Simulation summary

DFT-LDA run on lanthanum nickel antimonide LaNiSb in P6₃/mmc, substitutional silicon impurity at the antimony site (SiSb), 1 in 8 finished: electronic density of states near the Fermi level (within about 0.4 eV) = 0.646 states/eV per atom
r2SCAN meta-GGA run on LaB₇C in P-6m2 finished: electronic density of states near the Fermi level (within about 0.4 eV) = 0.360 states/eV per atom
DFT-LDA run on Pt5Se9Te in P3m1 finished: electronic density of states near the Fermi level (within about 0.4 eV) = 0.305 states/eV per atom
DFT-LDA run on molybdenum cobalt silicide MoCo₃Si₅ in I-4m2, substitutional iridium impurity at the cobalt site (IrCo) (next to 8 Si), 1 in 12 finished: electronic density of states near the Fermi level (within about 0.4 eV) = 0.300 states/eV per atom
r2SCAN meta-GGA run on Ti3AlB4 in Pmmm, neutral Ti vacancy (12-fold site), 32-atom cell finished: electronic density of states near the Fermi level (within about 0.4 eV) = 0.368 states/eV per atom
r²SCAN-L run on Heusler ScCu₂Al, neutral copper on the aluminum site (CuAl), 32-atom cell finished: electronic density of states near the Fermi level (within about 0.4 eV) = 0.440 states/eV per atom
r2SCAN meta-GGA run on Ti₂MoAu intermetallic in Fm-3m, neutral gold on the titanium site (AuTi), 32-atom cell finished: electronic density of states near the Fermi level (within about 0.4 eV) = 0.752 states/eV per atom
GFN1-xTB (tight binding) run on GeSi₃C₃Sn in P3m1, neutral carbon vacancy (VC) (site 2 of 6), 48-atom cell finished: electronic density of states near the Fermi level (within about 0.4 eV) = 0.128 states/eV per atom